Task: estimate the r2SCAN+rVV10 result for an isolated slab with 6 metal-atom layers built from bulk P42/nmc Hf0.5Zr0.5O2 in the (001) orientation (indexing cell: 3.6 × 3.6 × 5.2 Å, cation order: alternating Hf/Zr planes, surface cell: 2×1, adsorbates: none) (remark: not checked against measurements).
Answer: bulk energy difference ΔE, parent phase minus monoclinic (P21/c) phase 94.5 meV per cation

Q: What does PBEsol on r2SCAN+rVV10 geometries give for a freestanding (111)-oriented HfO2 thin film 5 cation layers thick, cut from the ferroelectric orthorhombic Pca2_1 phase (polar axis [001], NH3-covered surfaces (1 NH3/45 Å² each)) (remark: not checked against measurements)?
A: The bulk energy difference ΔE, parent phase minus monoclinic (P21/c) phase is 60.0 meV per cation.

Task: estimate the LDA on r2SCAN+rVV10 geometries result for a freestanding (111)-oriented ZrO2 thin film 5 cation layers thick, cut from the ferroelectric orthorhombic Pca2_1 phase (polar axis [001], H2O-covered surfaces (5 H2O/46 Å² each)) (remark: not checked against measurements).
Answer: bulk energy difference ΔE, parent phase minus monoclinic (P21/c) phase 40.1 meV per cation